Computed values

amorphous SiO2 with 4.1 OH per nm², band of the torsion of OH bonded to Si (one mode per cell) at the reacting site after the step O-H* + O-MoOCl3* → (O)2MoOCl2* + HCl (earlier: MoOCl4 binds at O-H and loses Cl as HCl), 1.5 nm² cell; r2SCAN+rVV10 (remark: such values missed their lab check in r2SCAN+rVV10; one small patch, and a learned potential made the glass; the product may have lower forms; less sure, as it couples to atoms that were held); vibrational frequency in the harmonic approximation: 475 cm-1; harmonic frequency with H replaced by D: 363 cm-1